{"compound": "Ti (0001) deposited on SnO2 (110)", "method": "r2SCAN+rVV10", "remark": "the interface didn't stay intact; this method failed its lab check", "work of separation [J/m²]": 6.20, "work of adhesion (at most twice the metal's surface energy) [J/m²]": 4.81, "contact angle [degrees]": 0}
{"compound": "TlF (001)/MgMoN2 (10-10) interface", "method": "r2SCAN+rVV10", "work of separation [J/m²]": 1.02, "shortest distance across [Å]": 1.97, "interface dipole [eV]": -0.46}
{"compound": "2D heterostructure W0.25Mo0.75S2/MoTeSe", "method": "r2SCAN+rVV10", "binding energy [meV/Å²]": 17.60, "spacing [Å]": 3.442, "interface dipole [eV]": -0.004}
{"compound": "I41/amd YSi2(101) on R-3m Bi2Te3(0001)", "method": "r2SCAN+rVV10", "remark": "this method failed a lab check: work of separation", "work of separation [J/m²]": 0.87}